Computed values

Task: estimate the DFT-LDA result for tetragonal CaPd2Zn2 (No. 139).
Answer: volume per atom 17.5 Å^3/atom

Q: What does PET-OMAD-S (machine-learned potential) give for tetragonal Hg3Zn4S7 (No. 119)?
A: The volume per atom is 21.6 Å^3/atom.